## Ba2V2Se2OF2 in I4/mmm, uniaxially strained by -1.5% along [100]
SevenNet-0 (machine-learned potential) results
remark: not the ground state; without LO-TO splitting
highest Γ-point phonon frequency: 233 cm⁻¹

## Cu2PS4 in I-42m, -1.2% (001) biaxial strain
r2SCAN+D3(BJ)-ATM results
density of states N(E) averaged over approximately E_F ± 0.2 eV: 0.856 states/eV per atom
strain-induced change in total energy: 0.339 meV atom⁻¹
average in-plane stress (σ_xx + σ_yy)/2 (tensile > 0): -0.268 GPa

## SrAlInSnO6 in R3
evGW0@r2SCAN results
calculated smallest valence-to-conduction band gap at the same k-point: 4.376 eV

## LiSc2BiO6 in R3
HSE06 results
calculated energy gap: 3.49 eV

## GaAl3As3Sb in P3m1, +1.2% (0001) biaxial strain
HSE06 results
strain along the (0001) plane normal: -0.499 %

## NaRuF6 in P312
PBEsol results
lowest Γ-point phonon frequency excluding acoustic modes (imaginary reported as negative): 66.49 cm⁻¹

## Ti8CuAgZn2 in I4/mmm
PET-OMat-S (machine-learned potential) results
E_f: -0.13 eV atom⁻¹

## LaYCN2O2 in P3m1, at 5 gigapascals
HSE06 results
calculated energy gap: 5.19 eV